According to RPBE + transition-state theory with r2SCAN vibrations, Mo3Al (Pm-3n) (Al-rich by 0.2 at.%) (remark: the same calculation in r2SCAN missed its lab check on diffusion in compounds; a lower path may exist) has an Arrhenius activation energy of the Mo net-transport diffusion coefficient (not the tracer one) at 300 °C of 4.07 eV, a log₁₀ of the Mo diffusivity for net mass transport (not the tracer diffusivity) in cm²/s at 100 °C of -56.7, a log₁₀ of the Mo diffusivity for net mass transport (not the tracer diffusivity) in cm²/s at 300 °C of -37.5 and a log₁₀ of the Mo diffusivity for net mass transport (not the tracer diffusivity) in cm²/s at 400 °C of -32.2. According to PBEsol + transition-state theory with r2SCAN vibrations, Al8Mo3 (C2/m) (0.2 at.% excess Mo, cell with β = 101°) (remark: the same calculation in r2SCAN missed its lab check on diffusion in compounds; a lower path may exist) has an activation energy for net-transport (not tracer) diffusion of Mo along the a axis at 300 °C of 2.84 eV, a log10 D_Mo (cm²/s) at 100 °C, ∥ a, net transport, not tracer of -41.5, a log10 D_Mo (cm²/s) at 300 °C, ∥ a, net transport, not tracer of -28.1 and a log10 D_Mo (cm²/s) at 400 °C, ∥ a, net transport, not tracer of -24.4.